CuCdAlS3 in Cm; HSE06 with spin-orbit coupling where it matters, averaged at 300 K, over all directions; mean hole mass in HSE06 0.84 mₑ
K4BeP2 in R-3m; Boltzmann equation in r2SCAN+rVV10; share of the lattice thermal conductivity that is tunnelling between modes at 300 K by the Boltzmann equation in r2SCAN 9.15 %; ratio of the best direction's lattice thermal conductivity to the worst's at 300 K by the Boltzmann equation in r2SCAN 1.15; lattice thermal conductivity in its worst direction at 300 K by the Boltzmann equation in r2SCAN 1.51 W/(m K); mean width of the phonons, as a share of their frequency, at 300 K by the Boltzmann equation in r2SCAN 3.98 %; mean lattice thermal conductivity in r2SCAN with dispersion forces at 300 K 1.67 W/(m K)
NaCaMnTiSi2O8F in P21/c; r2SCAN+U; density 3.48 g/cm³; energy above competing phases -4 meV/atom
Re7B3 in P63mc; r2SCAN; density 18.63 g/cm³; energy above competing phases 12 meV/atom; cohesive energy 7.38 eV/atom; states at Fermi level 0.47 per eV per atom; vs observed: density 18.629 g/cm³ (X-ray)
perovskite calcium metastannate; TASK; calculated excess of the least direct gap over the band gap in TASK 0.11 eV
pyrochlore LHO in Fd-3m, gap: HSE06, wavelength: 589, thickness: 500; an independent-particle absorption spectrum (r2SCAN, shifted to HSE06's gap); calculated height of the onset of absorption above the band gap 0.16 eV; refractive index at 589 nm 2.03; birefringence at 589 nm 0.000
CdMgSe2 in P-4m2; HSE06; calculated band gap 2.50 eV
Ba4Te2I3 in P-3m1, (0001) surface; r2SCAN+rVV10; surface energy 0.08 J/m2
InSm2Ge2 in P4/mbm; r2SCAN (remark: 4f moments left out); net moment 0.00 μB/atom
BiLi3S3 in R-3; HSE06; net moment 0.00 μB/atom
InAs in P42/mnm, temperature: 300, grain: 20; Boltzmann equation in PET-MAD, on a structure that the potential relaxed and DFT didn't; mean lattice thermal conductivity at 300 K by the Boltzmann equation in a learned potential 10.01 W/(m K); lattice thermal conductivity in its best direction at 300 K by the Boltzmann equation in a learned potential 12.02 W/(m K); lattice thermal conductivity in its worst direction at 300 K by the Boltzmann equation in a learned potential 9.01 W/(m K); ratio of the best direction's lattice thermal conductivity to the worst's at 300 K by the Boltzmann equation in a learned potential 1.33; mean lattice thermal conductivity with one isotope of each element at 300 K by the Boltzmann equation in a learned potential 10.03 W/(m K); mean width of the phonons, as a share of their frequency, at 300 K by the Boltzmann equation in a learned potential 1.29 %; vs observed: InAs (F-43m): thermal conductivity 26 W/(m K) (300 K)
half-Heusler NbRuSb in F-43m; r2SCAN+rVV10; density 9.04 g/cm³; energy above competing phases -201 meV/atom; cohesive energy 5.94 eV/atom